formula, case, theory, remark, ΔH(298 K) of reaction [eV]
reaction Ru(dmpd)2(g) + 7 HCHO(g) → Ru(s) + 7 C2H2(g) + 7 CO(g) + 11 H2(g), "dmpd: 2,4-dimethylpentadienyl", ωB97M-V with measured sublimation enthalpies, this method missed its lab check, 15.54
reaction RhCp(CO)2(g) + 5 HCOOH(g) → Rh(s) + 12 CO(g) + 15/2 H2(g), -, ωB97M-V with measured sublimation enthalpies, this method missed its lab check, 7.54
reaction Mo(C6H6)2(g) + 3 NH3(g) → Mo(s) + 9/2 C2H4(g) + 3 HCN(g), -, CCSD(T) with measured sublimation enthalpies, -, 4.47
net reaction Mo(PF3)6(g) + Si2H6(g) = MoSi2(s) + 6PF3(g) + 3H2(g), -, ωB97M-V with measured sublimation enthalpies and rev-vdW-DF2's formation energy of the solid, this method missed its lab check, 0.32